Simulation summary

HfMn2As2 in I4/mmm by vdW-DF3-opt2 -> atomic volume 14.7 Å^3/atom